DFT results

c-boron monoarsenide, Y_B, neutral, off-site Y, vacancy–interstitial-like, defect concentration 1×10²⁰ cm⁻³; r²SCAN + T-matrix and Boltzmann transport (remark: this method missed its lab check); mean phonon-defect scattering rate (1.5 THz): 1.6 ns⁻¹; mean phonon-defect scattering rate (2 THz): 8.8 ns⁻¹; mean phonon-defect scattering rate (3 THz): 150 ns⁻¹; mean phonon-defect scattering rate (4 THz): 130 ns⁻¹; mean phonon-defect scattering rate (6 THz): 97 ns⁻¹; mean phonon-defect scattering rate (8 THz): 100 ns⁻¹
HfO2 (amorphous, initially bare) after HF adsorption to a surface coverage of 15.1 per square nanometer, simulation cell with a 1.20 nm² cross-section parallel to the surface; r²SCAN+rVV10 (remark: a rebuilt layer, which a real surface needn't reach; one patch of a glass that a learned potential made); mean Bader charge before the modification (surface O bonded to 1 H of the added atoms): -1.31 e; mean Bader charge after the modification (surface O bonded to 1 H of the added atoms): -1.31 e; mean length of the intact back bonds to Hf before the modification (surface O bonded to 1 H of the added atoms): 2.076 Å; mean length of the intact back bonds to Hf after the modification (surface O bonded to 1 H of the added atoms): 2.184 Å
Cu with native oxide, represented by Cu2O(100) bearing 5.6 bridging OH/nm², compared to a-SiO2 bearing 4.1 OH/nm², initial uptake of tricarbonyl(trimethylenemethane)ruthenium after the inhibitor trimethoxy(propyl)silane (100 Pa; a layer with a one-molecule gap in each cell wherever it stays), precursor gas at 10 Pa; transition-state theory on r²SCAN+rVV10 (no better than guessing on published processes) (remark: this method missed its lab check on sticking probabilities; first steps on ideal surfaces, not a film's selectivity; one patch of a glass that a learned potential made; the limits are for a further step that takes 1 s or no time; the reference surface relaxed to a lower form; the slab has a lower form; this approach missed its lab check on selectivity; uptake on oxidised Cu may be too low); lower limit of log10 of the uptake rate on oxidised Cu over that on SiO2 (150 °C): -3.8; lower limit of log10 of the uptake rate on oxidised Cu over that on SiO2 (250 °C): -3.2; lower limit of log10 of the uptake rate on oxidised Cu over that on SiO2 (350 °C): -2.7; upper limit of log10 of the uptake rate on oxidised Cu over that on SiO2 (150 °C): 0.0; upper limit of log10 of the uptake rate on oxidised Cu over that on SiO2 (250 °C): 1.6; upper limit of log10 of the uptake rate on oxidised Cu over that on SiO2 (350 °C): 3.5
Ru(0001) clean surface, reaction OMe* → O* + CH3* (ligand's decomposition on a metal; following MeOH → OMe* + H), cell cross-section 1.01 nm² parallel to the surface; rev-vdW-DF2//r²SCAN+rVV10; activation barrier: 1.27 eV; reverse barrier: 2.12 eV
clean Ir(111) surface, N atom (bonded to 2 C and Si, and to Ir of the surface) of intact adsorbed SiMe3(NMe2), adsorbate coverage of 0.98 per nm²; r²SCAN+rVV10; shortest bond length N-C: 1.48 Å; longest bond length N-C: 1.49 Å; bond length N-Si: 1.85 Å; bond length N-Ir (to the surface): 2.31 Å; height above the adsorbate-free surface's top heavy atom: 2.5 Å
surface-bound SiI4 on silicon-terminated TaSi2(10-12); detailed balance with unit sticking on optB88-vdW//rev-vdW-DF2 (remark: the same calculation in rev-vdW-DF2 missed its lab check on binding energies; some starts fell apart, so it may be short-lived); log10 of the desorption rate constant in s⁻¹ (200 °C): 8.3; log10 of the desorption rate constant in s⁻¹ (300 °C): 9.7; log10 of the desorption rate constant in s⁻¹ (400 °C): 10.7
the gas-phase dissociation GaMe2(dmae) → GaMe(dmae) + CH3, dmae: 2-dimethylaminoethoxo; ωB97M-V//ωB97X-D3(BJ) (remark: not checked against measurements); bond dissociation energy at 0 K: 3.33 eV
the aqueous oxidation of the Si-Si bond of Si(SiH3)(PH2)(OH)-SiH3 (a cluster model of silicon with phosphorus) by peracetic acid, 3 further explicit waters, etchant at 1 mol/L, multistep oxidation; LC-ωPBE-D3(BJ)/SMD//B3LYP-D4 (remark: this method missed its lab check; the change with temperature is unreliable); log10 of the Eyring rate per bond in s⁻¹ (80 °C, 1 mol/L of etchant): -4.5
gas-phase dissociative ionization e⁻ + HfCl2(OEt) → HfCl2 + OEt⁺ (rearranged) + 2 e⁻; r²SCAN-D4//ωB97X-D3(BJ) (remark: not checked against measurements); thermochemical threshold energy at 0 K: 11.74 eV
amorphous oxide of In and Ga in the atomic ratio 3:1, In atom (bonded to 5 O; 2.70 Å from the defect) at interstitial H (charge -1; as a hydroxyl; nearest metals In at 2.7 Å, In at 2.7 Å, In at 2.7 Å, Ga at 2.8 Å and In at 3.2 Å); r2SCAN (remark: not checked against measurements; a learned potential made the glass; metals trap two of the electrons, and in HSE06 such forms are almost never as stable as charge +1; includes a lasting rearrangement of the glass; without the cell's charged background, about 0.2 eV higher per unit of positive charge; with the core hole its sign may differ); initial-state In 1s binding-energy shift (relative to its element's mean in the defect-free film): 0.06 eV; initial-state In 1s binding-energy shift (relative to the same atom without the defect): 0.45 eV
a-SiO2 slab with 4.1 surface OH per nm², reaction Ru(tmm)(CO)3 → Ru(tmm)(CO)2* + CO (Ru(tmm)(CO)3 = tricarbonyl(trimethylenemethane)ruthenium) at a full inhibitor layer of methanesulfonic acid (bound by MeSO3H + OH* → CH3SO3* + H2O; 3.4 per nm²), cell footprint 1.45 nm²; r²SCAN+rVV10 (remark: not checked against measurements; one patch of a glass that a learned potential made; the slab has a lower form); reaction energy (from the separated reactants to the adsorbed products): 1.45 eV; reaction energy (from the separated reactants to the separated products): 1.72 eV
gaseous Si(SiH3)F, name: fluoro(silyl)silicon; ωB97M-V without VV10//ωB97X-D3(BJ); dipole moment: 0.96 D